When Nb5B2Si [I4/mcm] is calculated with SevenNet-l3i5 (machine-learned potential), the atomic volume is 14.4 Å³/atom.
We ran PBEsol on MgCuPI [Pmm2] and found that its atomic volume is 25.1 Å³/atom.